First-principles data

Ba3TeS2 [P-3m1, trigonal] was studied in GW (G0W0@r²SCAN), where its computed least direct gap equals 3.37 eV, its quasiparticle weight at valence top equals 0.78, its quasiparticle weight at conduction bottom equals 0.81, its computed band gap with spin-orbit coupling equals 2.79 eV and its computed least direct gap with spin-orbit coupling equals 3.27 eV.
Within r²SCAN+rVV10, ordered HgSe0.5S0.5 [P3m1, trigonal] is found to have an absorption of a small sphere in water (400 to 700 nm) of 7.3 μm²/μm³ and an absorption of a small sphere in water (700 to 1350 nm) of 2.8 μm²/μm³.
Within r²SCAN, CaSc2Pd4Ge4 [Immm, orthorhombic] is found to have a permittivity at 633 nm (ε1) of 9.5 and a permittivity at 633 nm (ε2) of 18.
SrScMgPt2 [I-4m2, tetragonal] was studied in r²SCAN, where its field gradient Vzz (Sr) equals 4.94 ×10²¹ V/m², its field gradient's asymmetry (Sr) equals 0.00, its quadrupole coupling size (Sr) equals 36.5 MHz, its highest NQR line (Sr) equals 6.08 MHz, its field gradient Vzz (Sc) equals 1.96 ×10²¹ V/m² and its field gradient's asymmetry (Sc) equals 0.00.